Computed values

Q: What does r²SCAN give for orthorhombic SiTiY (#62)?
A: The μ_0M_s is 0.35 T and the spin polarization P at the Fermi energy is -3 %.

Task: estimate the r²SCAN result for hexagonal HfTiZr (#194).
Answer: λ_dip (reflectance) 420 nm and reflectivity at the dip 55 %

Task: estimate the r²SCAN result for tetragonal CoIr₂V (#123).
Answer: bulk resistivity times mean free path along the axis where the product is largest 13.4 ×10⁻¹⁶ Ω m²

Q: What does r²SCAN give for tetragonal AuMg₂Pd₅ (#139)?
A: The imaginary part of the dielectric constant due to interband transitions at 0.5 eV is 75, the imaginary part of the dielectric constant due to interband transitions at 0.75 eV is 36, the imaginary part of the dielectric constant due to interband transitions at 1 eV is 22, the imaginary part of the dielectric constant due to interband transitions at 1.25 eV is 16, the imaginary part of the dielectric constant due to interband transitions at 1.5 eV is 16 and the imaginary part of the dielectric constant due to interband transitions at 2 eV is 17.